Calculated properties

| crystal | symmetry | theory | remark | result |
|---|---|---|---|---|
| rubidium potassium manganese bromide (RbKMnBr$_{4}$) | P2$_{1}$/m | HSE06 | - | calculated band gap 4.86 eV |
| Ta-Pd-Ag compound TaPd$_{5}$Ag$_{2}$ | I4/mmm | r2SCAN | - | electrons per atom (filled shells, Ta 5d) 3.6; band centre from the Fermi level (filled shells, Ta 5d) -3.51 eV; electrons per atom (filled shells, Pd 4d) 9.3; band centre from the Fermi level (filled shells, Pd 4d) -3.18 eV; electrons per atom (filled shells, Ag 4d) 9.9; band centre from the Fermi level (filled shells, Ag 4d) -4.52 eV |
| Nb-Ru-Pd compound NbRuPd | Cmcm | r2SCAN | - | interband ε2 (0.5 eV) 59; interband ε2 (0.75 eV) 34; interband ε2 (1 eV) 25; interband ε2 (1.25 eV) 29; interband ε2 (1.5 eV) 37; interband ε2 (2 eV) 39 |
| Y-Mg-Cu compound Y$_{5}$MgCu$_{4}$ | P4/mmm | r2SCAN | metallic, and in good metals electrons carry most of the heat | bulk over shear modulus 1.97; longitudinal sound speed 4.42 km/s; transverse sound speed 2.43 km/s; mean sound speed 2.71 km/s; Debye temperature 287 K; minimum lattice thermal conductivity 0.65 W/(m K) |